First-principles data

At the PBEsol on r²SCAN geometries level, an Os-on-Pt substitution (OsPt) in Al2Pt in Fm-3m (remark: not checked against measurements) shows a dissolution energy of Os with elemental bulk Os and Pt as reference states of 2.25 eV. At the RPBE on r²SCAN geometries level, an extra La atom in amorphous W64B20N16 (relaxed from the largest voids, mean over sites) (remark: not checked against measurements; a learned potential made the glass) shows an incorporation energy with respect to bulk La of 0.43 eV. According to PBEsol ΔSCF on r²SCAN+rVV10 geometries, a surface C atom (bonded to 3 C, and to Cl of the adsorbate; 0.1 Å above the adsorbate-free surface's top heavy atom) beside intact adsorbed MoO2Cl2 on clean diamond(100) in the symmetric-dimer (2×1) structure (adsorbate coverage of 0.99 per nm²) (remark: its lab check passed, but had no case like this; partly dissociated, with a bond stretched by over 18%) has a binding energy Eb of the carbon 1s level with respect to the vacuum level of the surface without adsorbates (calibrated to one measured line) of 291.90 eV and a C 1s chemical shift referenced to the substrate's own C 1s line of 0.84 eV. At the r²SCAN+rVV10//rev-vdW-DF2 level, the reaction Al(N(CH3)2)F2* → AlF2* + N(CH3)2* on Al/Ru-terminated RuAl(110) (remark: the same calculation in rev-vdW-DF2 missed its lab check; the slab's lower magnetic state isn't used; the top lies below the separated reactants or products) shows an intrinsic activation energy of the surface step, from the adsorbed reactant of 0.46 eV and an Ea,app (from the gas-phase reactant) of -2.15 eV. At the LC-ωPBE-D3(BJ)/SMD//B3LYP-D4 with no outer waters level, the aqueous conversion of [Ge(C3H2O4)2(OH)(H2O)]⁻ (octahedral, singlet, ligand bound by 4 carboxyl O) to [Ge(C3H2O4)2(OH)]⁻ (trigonal bipyramidal, singlet, ligand bound by 4 carboxyl O) (balanced by liquid water; ligand, in any protonation state: malonate) (remark: not checked against measurements) shows a standard free energy change ΔG° at 25 °C of 3.2 kJ/mol. According to HSE06, the Sn-O pair (Sn_Ga–O_i) in monoclinic Ga2O3 (charge 0, spin 1/2, on the Ga site with 6 O at a mean 2.00 Å, about C1 symmetry, nucleus: Ga with 6 O at 1.86 to 2.20 Å, 3.37 Å from the atom with the most spin) (remark: this charge is never the stable one) has a ⁶⁹Ga nuclear quadrupole coupling eQV_zz/h of -24.9 MHz, an EFG asymmetry parameter η of 0.44, a N↑ − N↓ in the atom's Voronoi cell of -0.002 electrons, a s-projected spin magnetization within the atom's PAW sphere of -0.002 electrons, a p contribution to the site's PAW-sphere spin magnetisation of -0.001 electrons and an integrated d spin density inside the atomic PAW sphere of 0.001 electrons. At the ωB97M-V/SMD//B3LYP-D4 level, the transition state of the first step in aqueous-phase Si-O cleavage of the SiO2 model compound Si(OH)3-OSi(OSiH3)3 by HF plus H3O⁺ (3 further explicit waters, etchant at 1 mol/L, its parts already together, associative path; at this point: Si-F forms and H transfer) shows a Si(central)–O(leaving) Wiberg index of 0.68, an IAO atomic charge at the Si centre of 1.92 e, a q_IAO(leaving O) of -1.00 e and a Wiberg bond index (WBI) for the incipient Si–F bond of 0.24. According to r2SCAN, a Pt-on-Mo substitution (PtMo) in MoN in Pnma (remark: not checked against measurements; the perfect host can distort, which makes this less sure) has a dissolution energy of Pt with elemental bulk Pt and Mo as reference states of 4.01 eV. At the PBEsol on r²SCAN geometries level, one impact of a neutral 25 eV Ne atom on reconstructed clean β-Si3N4(0001) (incident along the normal, aimed at a point 0.1 Å from the highest Si atom, on a line that passes 0.10 Å from Si 0.6 Å below the top and 1.66 Å from N at the top, slab at 0 K, at the moment of the greatest force on the projectile) (remark: not checked against measurements; one trajectory, not a mean) shows a potential energy U, with U = 0 for the slab at rest and the projectile infinitely far away of 16.63 eV. According to LC-ωPBE-D3(BJ)/SMD//B3LYP-D4, the aqueous cleavage of the Hf-O bond of Hf(OH)3-OHf(OH)3 (a cluster model of HfO2) by H3PO4 (1 further explicit water, etchant at 1 mol/L, a path on which the metal first binds the new group) (remark: this method missed its lab check; the change with temperature is unreliable; the metal has fewer neighbors than in many solids, so may react far more easily than its film; the metal may hold too few waters; ωB97M-V's barriers on metals are below measured ones; forms with a further bridge, which can be much lower, were left out) has a log10 of the per-bond transition state theory rate in s⁻¹ at 80 °C in 1 M etchant of 4.4 and a log10 of the per-bond transition state theory rate in s⁻¹ at 160 °C in 1 M etchant of 5.6. At the rev-vdW-DF2 level, HCOOH* on (CH3)3CN-precovered Mo(110), 2.9 (CH3)3CN nm⁻² (1.75 nm² surface supercell) (remark: this method missed its lab check on clean surfaces; the clean surface's cell may differ in width) shows a change in adsorption energy relative to the clean surface (positive = weaker binding) of 0.41 eV. At the CCSD(T)//ωB97X-D3(BJ) level, the gas-phase ion-pair formation e⁻ + Mg(EtCp)(NH2) → Mg(NH2)⁺ + EtCp⁻ + e⁻ (remark: not checked against measurements) shows a thermodynamic threshold energy at 0 K of 8.93 eV. According to PBEsol, the band of the bend of CH bonded to two C and Ru (mixed with the C-C stretch of CH bonded to two C and Ru; the highest in wavenumber of 5 such; 2 modes per cell) at the reacting site before the step O-Ru(C5H5)* + HCOOH → O-Ru(O2CH)* + CpH (earlier: RuCp2 binds at O-H and loses Cp as CpH) on α-cristobalite SiO2(101) with 4.9 single silanols per nm² (1.6 nm² cell) (remark: not checked against measurements; rough, from few k-points) has an in-plane infrared intensity Ix + Iy per cell of 2.9 km/mol. At the r2SCAN level, an O atom (bonded to 2 In, 1 Ga and 1 Zn; 3.10 Å from the defect) at interstitial H (charge +1; as a hydroxyl; nearest metals Ga at 2.5 Å, In at 2.6 Å, In at 2.7 Å, In at 2.8 Å and In at 2.8 Å) in amorphous mixed oxide of indium, gallium and zinc in the atomic proportions 3:2:1 (remark: not checked against measurements; a learned potential made the glass; without the cell's charged background, about 0.2 eV higher per unit of positive charge; with the core hole its sign may differ) shows an initial-state O 1s core-level binding energy shift relative to the O average in the defect-free film of 0.27 eV and an O 1s binding energy shift without final-state effects, relative to the same atom in the absence of the defect of 0.38 eV. According to r²SCAN-D4/SMD//B3LYP-D4, aqueous-phase rupture of the Si-H bond of the Si model Si(SiH3)F2-H by OH⁻ accompanied by N(CH3)4⁺ (1 M pre-complexed etchant, +3 explicit H2O, associative route, alternative to the lowest route found) (remark: this method missed its lab check; rough, as a constrained structure stands in for a saddle) has a Gibbs free energy of activation ΔG‡ at 25 °C for the greatest climb from the reactants or any previously reached minimum of 48.3 kJ/mol. According to LDA, La-doped antipolar orthorhombic Pbca Hf0.25Zr0.75O2 with 6.25% La on the cation sites and 1.56% charge-compensating O vacancies on the O sites (fully relaxed Zr23Hf7La2O63 supercell, one special quasi-random structure) (remark: not checked against measurements) has a computed band gap Eg (counting any defect levels) of 3.54 eV.